DFT results

NiLaO<sub>3</sub> in R-3c, (11-20) slab, 5.4 Å film by HSE -> IP 6.71 eV
CuBa<sub>2</sub>O<sub>3</sub> in Immm, Cu-site Ta, 1 in 5 by r²SCAN -> substitution energy E<sub>sub</sub> -3.91 eV
In<sub>5</sub>AgAu<sub>3</sub> in I-4m2, (100) slab, 4.6 Å film by r²SCAN -> workfunction 4.24 eV
In<sub>2</sub>Sc<sub>3</sub>YN<sub>6</sub> in P-3m1, neutral missing N atom (next to 3 In and 3 Y), 36-atom cell by r2SCANh -> calculated max. energy gap near E<sub>F</sub> 1.312 eV, calculated E<sub>gap</sub> (HOMO-LUMO) 0.000 eV, largest on-site spin moment 0.109 μB
BiY<sub>2</sub>Te in R-3m by SG4 (remark: doubtful: it includes the strain energy of another functional's geometry) -> formation energy per atom -1.16 eV atom⁻¹
In<sub>3</sub>CuAg<sub>8</sub> in P3m1 by r2SCAN+rVV10+SOC -> mean density of states in a window of roughly ±0.4 eV centred on E<sub>F</sub> 0.278 states/eV per atom
Al<sub>5</sub>Ga in P-6m2 by r²SCAN -> cell volume per atom 16.2 Å³ per atom
CoSmSi<sub>3</sub> in Fmm2, neutral missing Sm atom, 30-atom cell, from the pure elements by GGA-PBEsol -> E<sub>form</sub> 4.34 eV
Ni<sub>6</sub>TiSc in P4/mmm by GGA-PBEsol -> calculated band gap E<sub>g</sub> 0.00 eV
CuPd<sub>2</sub>Mg in Fm-3m by EAM (force field) (remark: without LO-TO splitting) -> maximum zone-center phonon frequency (no LO-TO splitting) 343 cm^-1
GaNiLa in P6<sub>3</sub>/mmc, (11-20) slab, 6.4 Å film by GGA-PBEsol -> γ<sub>surf</sub> 1.33 J/m2
PtCu2Al2 in P3m1, (11-20) surface, 8.1 Å film by r2SCAN-L -> workfunction 4.66 eV
Zr2VS4Te2 in Cm, sheet, 2 layers by r2SCAN+D3(BJ) (remark: doubtful) -> workfunction 5.71 eV
h-WO<sub>3</sub> in P6<sub>3</sub>/mcm, O-site N (next to 1 W), 1 in 18 by optB86b-vdW -> total spin magnetic moment of the cell 1 μB, largest on-site spin moment 0.452 μB
In<sub>2</sub>Al<sub>3</sub>LiS<sub>4</sub>Se<sub>4</sub> in P-4 by r²SCAN -> formation energy per atom -1.03 eV atom⁻¹
sylvite (KCl) by GW (G0W0@PBE) -> calculated band gap E<sub>g</sub> 7.99 eV [experiment: band gap = 8.7 eV (single crystal, direct)]
In<sub>2</sub>Se in P6<sub>3</sub>/mmc, neutral missing In atom, 24-atom cell by rMS-RPBEl -> mean density of states in a window of roughly ±0.4 eV centred on E<sub>F</sub> 0.219 states/eV per atom
SrPSe<sub>3</sub> in P2<sub>1</sub>/c, Se-site S (site 2 of 3), 1 in 24 by r²SCAN -> calculated max. energy gap near E<sub>F</sub> 2.609 eV, calculated E<sub>gap</sub> (HOMO-LUMO) 2.609 eV
Nb<sub>6</sub>O in C2/m by HSE -> mean density of states in a window of roughly ±0.4 eV centred on E<sub>F</sub> 0.502 states/eV per atom
ScTe in P6<sub>3</sub>/mmc, (11-20) slab, 10.2 Å film by r²SCAN -> calculated band gap E<sub>g</sub> 0.00 eV
CoPS in P21/c, (100) surface, 10.7 Å film by HSE (remark: doubtful: it includes the strain energy of another functional's geometry) -> γ<sub>surf</sub> 0.76 J/m2
CdI2-type CoBr<sub>2</sub>, nanosheet, 4 layers by rVV10 -> energy of cleavage 0.32 J/m2
TaMn4Zn in F-43m, neutral Mn-on-Zn antisite, 24-atom cell by r²SCAN (remark: doubtful) -> largest on-site spin moment 3.301 μB
Al<sub>7</sub>La<sub>3</sub>Mg<sub>2</sub> in R-3m, neutral missing Mg atom, 48-atom cell by HSE12s+SOC -> mean density of states in a window of roughly ±0.4 eV centred on E<sub>F</sub> 0.329 states/eV per atom
ScLaP<sub>2</sub>, slab cut parallel to the (11-20) plane, about 12 Å thick (on the ordered crystal's own axes) by HSE -> calculated band gap E<sub>g</sub> 0.00 eV
CdZn3Se3Te in R3m by GGA-PBEsol -> density ρ 5.554 g/cm^3, average nearest-neighbor distance 2.503 Å, a 8.299 Å, lattice constant c 10.12 Å, mean interatomic distance between zinc and its 4 nearest neighbouring atoms 2.503 Å
Pb<sub>4</sub>MgS<sub>5</sub> in C2/m by r²SCAN -> a 7.110 Å, b lattice parameter 4.100 Å, lattice constant c 17.20 Å
GaInZn in P-1 by SevenNet-l3i5 (machine-learned potential) -> cell volume per atom 20.7 Å³ per atom
rhombohedral Sc4Rh2CoZn in R-3m, Ag_Rh center, 1 in every 8 substituted by r²SCAN -> substitution energy E<sub>sub</sub> 1.62 eV
FrRb4H5 in Immm by rSCAN -> calculated band gap E<sub>g</sub> 2.88 eV
zircon-type VLuO<sub>4</sub> by AK13 -> calculated max. energy gap near E<sub>F</sub> 3.558 eV, calculated E<sub>gap</sub> (HOMO-LUMO) 3.558 eV [experiment: band gap = 3.8 eV (single crystal)]
GaPd<sub>14</sub>V in P4/mmm, neutral missing Pd atom (site 1 of 5), 32-atom cell by r2SCAN+D3(BJ)-ATM -> mean density of states in a window of roughly ±0.4 eV centred on E<sub>F</sub> 1.053 states/eV per atom